Task: estimate the GGA-PBEsol result for Eu2Zn2GeSn [P-6m2].
Answer: Debye temperature derived from elastic moduli 256.4 K

Task: estimate the r²SCAN+rVV10 result for trigonal intermetallic CoCu3Sn4 [P-3m1].
Answer: heat of formation 0.0 eV atom⁻¹

Task: estimate the GGA-PBEsol result for rhombohedral Ni1 Sb1 Sn1 [R-3m] (-1.5% (0001) biaxial strain).
Answer: electronic density of states near the Fermi level (within about 0.2 eV) 0.545 states/eV per atom, energy relative to the unstrained structure 0.876 meV per atom and avg. in-plane stress (+ = tension) -0.412 GPa

Q: What does GGA-PBEsol give for monoclinic Br2 Cl4 K1 Mo1 Rb1 [C2]?
A: The V/N is 28 A^3/atom.

Q: What does GGA-PBEsol give for Ruddlesden-Popper Ba2SnO4 ([110], [001] shear strain component = +1.5%)?
A: The energy relative to the unstrained structure is 0.493 meV per atom and the tangential stress is 0.644 GPa.

Task: estimate the r²SCAN result for Ga7P2N4Sb [R3m].
Answer: heat of formation -0.2 eV atom⁻¹

Task: estimate the r²SCAN+rVV10 result for trigonal Mo2 Nb1 Se2 Te4 [P3m1].
Answer: heat of formation -0.5 eV atom⁻¹

Task: estimate the r²SCAN-L result for tetragonal intermetallic AgCrRh2 [P4/mmm].
Answer: V/N 14 A^3/atom

Q: What does GGA-PBEsol give for tetragonal intermetallic W6PtCu [P4/mmm]?
A: The heat of formation is 0.1 eV atom⁻¹.

Q: What does BEEF-vdW give for tetragonal intermetallic MnRh2Ga4 [P4/mmm]?
A: The V/N is 15 A^3/atom.

Q: What does r²SCAN give for trigonal Mo3CrAl2C2 (molybdenum chromium aluminum carbide) [P3m1]?
A: The heat of formation is -0.2 eV atom⁻¹.

Q: What does GGA-PBEsol give for cubic K3MoSe4 (potassium molybdenum selenide) [I-43m]?
A: The V/N is 31 A^3/atom.

Task: estimate the r²SCAN result for Ba2LaTaO6 [P21/c].
Answer: shortest Ta–neighbor distance in the first coordination shell 2.004 Å and longest center-to-vertex distance in the Ta coordination polyhedron 2.007 Å

Task: estimate the BEEF-vdW result for tetragonal Ga2 Hf1 Mg2 Rh2 Zr1 [P-4m2] (P-4m2 ordered phase, 100% dissimilar pairs).
Answer: V/N 17 A^3/atom

Q: What does HSE06 give for trigonal CdHgZnS3 (cadmium mercury zinc sulfide) [P3m1]?
A: The calculated bandgap energy is 1.3 eV.

Q: What does BLYP give for ScFeCr2O6 [R3] (remark: not the ground state)?
A: The largest local magnetic moment (spin contribution) is 3.707 Bohr magnetons.

Task: estimate the GGA-PBEsol result for beta-SnS [Cmcm] (+1% biaxial strain in the (001) plane).
Answer: energy relative to the unstrained structure 0.950 meV per atom and avg. in-plane stress (+ = tension) 0.705 GPa

Q: What does GGA-PBEsol give for LT-TiPtGe (+1.2% (110) biaxial strain) (remark: doubtful)?
A: The electron band mass is 0.52 m_0.

Task: estimate the r²SCAN result for orthorhombic intermetallic Mn5Cu [Cmmm].
Answer: electronic density of states near the Fermi level (within about 0.4 eV) 0.709 states/eV per atom, G_H 50.17 GPa, Hill Young's modulus E_H 124.8 GPa, largest local magnetic moment (spin contribution) 3.955 Bohr magnetons, VRH Poisson's ratio 0.244 and longitudinal wave speed c_L in a polycrystal 4.713 km/s

Q: What does LDA give for B2 NiMn [Pm-3m] (remark: doubtful: it includes the strain energy of another functional's geometry)?
A: The heat of formation is 0.2 eV atom⁻¹.

Q: What does r²SCAN give for cubic intermetallic Cr3Ni [Pm-3n] (-0.5% (001) biaxial strain)?
A: The V/N is 11 A^3/atom.

Q: What does OFR2 give for tetragonal MnFeGe2 (manganese iron germanide) [P4/mmm] (in the MnFeSi2 lattice)?
A: The calculated bandgap energy is 0.0 eV.

Task: estimate the rVV10 result for monoclinic C2 Hg1 N2 Se2 [P2_1/c] (-1% axial strain in the [010] direction).
Answer: calculated bandgap energy 1.8 eV

Q: What does GGA-PBEsol give for trigonal Hf3TiBi2As2 (hafnium titanium bismuth arsenide) [P-3m1] (P-3m1 ordered phase, 0% dissimilar pairs)?
A: The V/N is 21 A^3/atom.

Q: What does GGA-PBEsol give for orthorhombic W3MoSi8 (tungsten molybdenum silicide) [Cmmm]?
A: The V/N is 13 A^3/atom.

Task: estimate the GGA-PBEsol result for tetragonal intermetallic Ti5WCo4 [P4/mmm].
Answer: V/N 13 A^3/atom

Q: What does GGA-PBEsol give for trigonal Cd3 Mg5 S4 Se4 [P3m1]?
A: The V/N is 25 A^3/atom.

Task: estimate the LDA result for orthorhombic intermetallic MnNi5 [Cmmm] (remark: doubtful: it includes the strain energy of another functional's geometry).
Answer: heat of formation 0.0 eV atom⁻¹

Task: estimate the HSE06 result for orthorhombic Bi2WO6 (bismuth tungsten oxide) [Aea2] (-1.5% (001) biaxial strain).
Answer: electron band mass 1.36 m_0

Task: estimate the r²SCAN result for trigonal MgCdZn4Se6 (magnesium cadmium zinc selenide) [P3m1].
Answer: K_0 59 GPa

Task: estimate the r²SCAN result for rhombohedral Ag6 As1 O8 P1 [R3].
Answer: calculated minimum vertical band gap 0.789 eV

Task: estimate the GGA-PBEsol result for rhombohedral Na4KI5 (sodium potassium iodide) [R-3m].
Answer: harmonic average of the effective mass of holes over crystal directions 0.859 m_0